DFT results

formula & space group & case & functional & CBM depth below vacuum [eV] \\
\hline
PbCl2 & - & (001) film, about 9 Å thick, with F for the outermost Cl & rev-vdW-DF2 & 2.78 \\
(1 0 0)-oriented CuSrSF surface & P4/nmm, #129 & 5.8 Å film & r2SCAN+D4 & 2.37 \\
(1 0 0)-oriented LiRbBr$_{2}$ surface & Immm, #71 & 10.7 Å film & vdW-DF3-opt2 & 2.38 \\
CaAg2SnS4 & I-42m & (100) surface, 9.2 Å film & optB88-vdW & 4.39 \\